1. CaF2 [No. 225], Br_i, in the lowest form on its migration path: r2SCAN (remark: not checked against measurements) relaxation volume in charge state +1 with the Fermi level at the valence band maximum 33.7 Å3, relaxation volume in charge state +1 with the Fermi level at the conduction band minimum 44.5 Å3
2. HfO2/SiO2/(110) Si heterostructure, Hf atom (bonded to 5 O at 1.98 to 2.15 Å; 2.0 Å from the defect's centre; 0.2 Å into the amorphous SiO2 from the SiO2/HfO2 interface nearest the channel's upper face) at an O vacancy (charge 0; 1.5 Å into the amorphous HfO2 from the SiO2/HfO2 interface nearest the channel's upper face) in a stack: HSE06 (remark: one small model of the interface) ground-state intrinsic atomic orbital (IAO) charge on the hafnium atom 1.48 e
3. amorphous InGaZnO4 with 6.9 OH per nm², band of the antisymmetric C-H stretch of CH3 bonded to Sn (6 modes per cell) at the reacting site before the step O-SnMe3* + H2O → O-SnMe2(OH)* + CH4 (earlier: SnMe4 binds at O-H and loses Me as CH4), 1.2 nm² cell: r²SCAN+rVV10 (remark: not checked against measurements; one small patch, and a learned potential made the glass) out-of-plane IR intensity per cell 9.3 km/mol
4. 2H-MoS2 [P63/mmc], O on S's site next to P on S's site, 2H polytype, at the measured lattice, charge -1, C3v symmetry, local vibrational mode: the highest of 3: r2SCAN mode kinetic energy fraction on the defect O 0.83, kinetic energy fraction of the mode localised on the largest contributor of the 3 Mo neighbours at 2.06 Å from the defect O 0.04, fraction of the mode's kinetic energy on a Mo atom 2.06 Å from the defect's O atom (2nd largest fraction among 3 such atoms) 0.04, mode KE fraction on one Mo at 2.06 Å from defect O (3rd highest of 3 values) 0.04, mode kinetic energy fraction on the defect P 0.03, polar angle θ of the displacement relative to c (defect O) 0 °
5. α-quartz SiO2, (C_Si–F_O) defect complex, net spin 0 μB at charge +1 and 1 μB at charge 0, in a metastable form at charge 0: r2SCAN (remark: the carrier changes its orbital on the way; such barriers missed their lab check, and real ones can be far lower) Eb (Marcus), electron capture, q = +1 0.00 eV, classical h⁺ capture barrier (CCD curve crossing, q_initial = 0) 0.44 eV, Marcus barrier for hole capture in charge state 0 0.47 eV
6. Si vacancy with added 3 H near the interface of nitrided SiO2 on 4H-SiC(11-20), 2.2 Å into the 4H-SiC from interface 1: HSE06 (remark: one site in one model; the defect moves or rebonds away from this site; its depth differs with its charge; this method missed its lab check) isotropic C-13 hyperfine coupling of the atom with the most spin at charge state +2 98.1 MHz
7. GeO2 in non-crystalline form, one NH3 molecule, at one cell's bottleneck, in a ring of 7 Ge and 7 O atoms, centred 1.79 Å from the nearest atom of the undisturbed glass, closest contact H to O 1.69 Å: r²SCAN on r²SCAN+rVV10 geometries (remark: not checked against measurements; a learned potential made the glass; a lower path may be missing) percolation barrier for permeation through the glass, measured from the free gas 0.42 eV, migration barrier from the lowest-energy site to the highest saddle point on the most favorable path through the glass 1.39 eV
8. initially bare cubic TaN(100), then modified (added Cl: 10.4 per nm²), recoil ejection of Cl from the surface, kick along the outward normal to the Cl atom, which has 1 Cl-Ta bond to the surface and is outermost, 0.77 nm² cell at 0 K, one trajectory after a recoil of 5.141 eV: r²SCAN molecular dynamics force on chlorine directed back towards the surface at 9.92 fs 1.94 eV/Å, force on chlorine directed back towards the surface at 21.26 fs 2.18 eV/Å, force on chlorine directed back towards the surface at 34.33 fs 1.89 eV/Å, force on chlorine directed back towards the surface at 49.64 fs 1.31 eV/Å, force on chlorine directed back towards the surface at 66.46 fs 0.85 eV/Å, force on chlorine directed back towards the surface at 88.92 fs 0.41 eV/Å
9. Bi_3 on clean TiC(100), lowest form found, unreacted with the surface: r²SCAN+rVV10 (remark: this method missed its lab check) Eb/n relative to isolated adatoms (positive = attractive) 0.54 eV, detachment energy of one atom to an isolated adatom 0.53 eV, per-atom atomisation energy of the adsorbed cluster into gas-phase atoms, leaving the clean slab 2.80 eV
10. scission of Si3H8* into SiH3SiH2* and SiH3* on Si-terminated MoSi2 (112) in its tetragonal form, precovered with 6.5 Br atoms per nm², 1.24 nm² cell: RPBE//rev-vdW-DF2 (remark: the surface itself rearranges; the layer has a lower arrangement that the search missed; the barrier may be too high, as the path starts above the reactants' lowest state; the layer rearranges into a higher form than its reference, and a lower one may exist; the reactant is unbound in this method, so this means little) activation energy from the adsorbed reactant 2.99 eV
11. α-Al2O3 [R-3c], C on Al's site next to Ga on Al's site, charge +3, spin 1, about C1 symmetry, nucleus: Al with 6 O at 1.83 to 2.00 Å, 3.26 Å from the atom with the most spin: PBEsol on HSE06 geometries (remark: the isotropic part lacks core polarization) a_iso(²⁷Al) -11.0 MHz, ²⁷Al dipolar hyperfine coupling b (A∥ = a_iso + 2b) 0.43 MHz
12. tmm adsorbed on Al/Cu-terminated η2-CuAl(001) (axes b < c < a), tmm: trimethylenemethane: RPBE//rev-vdW-DF2 (remark: the same calculation in rev-vdW-DF2 missed its lab check) formation energy referenced to gas-phase CH4 and H2 3.53 eV
13. NbAl3 [No. 139], D022 structure, in shear on (010) along [100], other stresses relaxed: r2SCAN E_strain at shear strain γ = 21% 285.8 meV/atom, E_strain at shear strain γ = 24.5% 373.2 meV/atom, E_strain at shear strain γ = 26.3% 420.2 meV/atom, E_strain at shear strain γ = 28% 465.0 meV/atom, E_strain at shear strain γ = 29.8% 511.2 meV/atom, E_strain at shear strain γ = 31.5% 556.3 meV/atom
14. Ru(cymene)(chd) adsorbed on Ru(10-15) precovered with 5.9 NH per nm², 1.69 nm² cell, chd: 1,3-cyclohexadiene, cymene: p-cymene: optB88-vdW//rev-vdW-DF2 (remark: the same calculation in rev-vdW-DF2 missed its lab check on clean surfaces; the layer rearranges into a higher form than its reference, and a lower one may exist; an adsorbate's ring lies on the surface, and has nearly left its metal; an adsorbed state may be short-lived; the search may have missed a lower arrangement of the layer) Ead (negative = bound) -2.30 eV, change in adsorbate binding energy from the clean surface (positive = weakened, negative = strengthened) 3.20 eV
15. the reaction CH3CH2I* → CH3CHI* + H* on Rh(111) precovered with 9.9 CO per nm², 1.01 nm² cell: RPBE//rev-vdW-DF2 (remark: the clean surface's value is doubtful) ΔETS relative to the clean surface (gas-phase reference for both) 2.24 eV
16. amorphous In-Ga-Zn-O (In:Ga:Zn = 4:1:1), In atom (with a share of the trapped electrons; neighbours O at 2.16, 2.18, 2.30 and 2.50 Å; nearest metal Ga at 2.78 Å; 3.07 Å from the defect) at an O vacancy holding one H (charge -1; as H on metal; the missing O was bonded to 3 In; nearest metals In at 2.0 Å, In at 2.1 Å, In at 2.3 Å, In at 3.1 Å and In at 3.3 Å): LAK on r²SCAN geometries (remark: such values missed their lab check, which had only other elements; a learned potential made the glass; metals trap two of the electrons, and in HSE06 such forms are almost never as stable as charge +1; includes a lasting rearrangement of the glass) ¹¹⁵In NQCC (C_Q) -295 MHz, EFG asymmetry parameter η 0.34
17. wurtzite AlN [P63mc], Hf on Al's site next to Hf on Al's site, charge 0, spin 1, about Cs symmetry, nucleus: Hf with 5 N at 2.05 to 2.90 Å, part of the defect and with the most spin, mean of 2 alike: HSE06 (remark: hardly checked against measurements for such a metal; the ground state is unsure; the orbital term is left out, and may be large; the isotropic part lacks core polarization) ¹⁷⁷Hf isotropic hyperfine parameter a_iso 58.8 MHz, dipolar ¹⁷⁷Hf hyperfine coupling constant T (A∥ = a_iso + 2T) 14.3 MHz
18. hexagonal GaN, (Li_Ga–Mn_Ga) defect complex, charge +1, spin 1/2, about Cs symmetry, nucleus: Li with 3 N at 1.93 to 2.11 Å, part of the defect, 3.01 Å from the atom with the most spin: DD-PBE0 on HSE06 geometries (remark: the ground state is unsure; may not be the lowest state of this charge; may be spin-contaminated) contact hyperfine coupling to the lithium-7 nucleus 9.40 MHz, anisotropic ⁷Li hyperfine constant b (A∥ = a + 2b) -2.54 MHz, ⁷Li quadrupole coupling constant (QCC) 0.34 MHz, N↑ − N↓ in the atom's Voronoi cell -0.019 electrons
19. ordered Ga0.875Al0.125As [No. 216], Ag_Ga, an ordered alloy, on the 24g site with 4 As neighbours at a mean 2.46 Å: HSE06 (remark: spin-orbit coupling matters here, and is left out; may be too deep; less sure for a partly filled d or f shell) acceptor ionization energy (0/−1) 0.34 eV, (0/−1) charge transition level below the CBM 1.14 eV, (−1/−2) charge transition level above the VBM 0.77 eV, (−1/−2) charge transition level below the CBM 0.71 eV
20. ZrSiO4 [No. 141], Ru_i, with the pure elements as reservoirs: r²SCAN with HSE06 band edges (remark: a lower state may be missing; not checked against measurements) ΔHf (EF = E_VBM + Eg/2) 4.83 eV, equilibrium charge state for a mid-gap Fermi level 2 e
21. amorphous LaAlO3, reaction Al-O + H2O → Al-OH + H-O of one molecule with one Al-O bond, at one 1.71 Å bond picked for a low transition state, with the attacked Al bonded to 4 O, and the leaving O to 1 Al and 2 La at angles of 128° and 130° to the bond: r²SCAN on r²SCAN+rVV10 geometries (remark: the same calculation in r2SCAN+rVV10 missed its lab check on reaction energies; a learned potential made the glass; other bonds change too; the search is unsure in glasses with a metal; the attacked bond doesn't fully break; includes a lasting rearrangement of the glass) reaction energy relative to the gas-phase molecule and the pristine glass (negative = exothermic) -0.56 eV
22. amorphous In-Ga oxide (In:Ga = 2:1), O atom (neighbours Ga at 1.93 Å (which has 5 O), In at 2.11 Å (6 O), In at 2.18 Å (5 O); 1.87 Å from the defect) at an O vacancy (charge +2; the missing O was bonded to 3 In and 1 Ga; nearest metals Ga at 2.1 Å, In at 2.2 Å, In at 2.6 Å, In at 2.6 Å and Ga at 3.3 Å), 1 eV broadening, energy scale calibrated to ZnO's measured peak: LAK with a full core hole on r²SCAN geometries (remark: such values missed their lab check; a learned potential made the glass) onset energy of the oxygen K-edge NEXAFS spectrum at the 0.25 Mb level 531.51 eV, O K-edge XAS centroid (528–548 eV) 538.39 eV, O K-edge XANES peak energy (peak 1 of 3) 534.1 eV, position of the 2nd of 3 oxygen K-edge absorption peaks 539.3 eV, O K-edge XANES peak position (peak 3 of 3) 545.9 eV
23. an O vacancy near the interface of SiO2 on the polar faces of Al0.25Ga0.75N, 1.0 Å into the amorphous SiO2 from interface 1, the metal face, (0001), of Al0.25Ga0.75N against SiO2, at a site bonded to 1 Al + 1 Si: TASK (remark: one site in one model; a metastable level in HSE06; includes a wider rearrangement of the stack; the same calculation in HSE06 missed its lab check) Et − Ev (+2/+1), Al0.25Ga0.75N 2.21 eV
24. BaF2 [No. 225], fluorite-type structure, in tension along [100], other stresses relaxed: r2SCAN (remark: past the first instability in r2SCAN) Cauchy stress at 47.5% tensile strain 29.5 GPa, Cauchy stress at 50% tensile strain 29.7 GPa, Cauchy stress at 52.5% tensile strain 29.7 GPa, Cauchy stress at 55% tensile strain 29.4 GPa, Cauchy stress at 57.5% tensile strain 29.0 GPa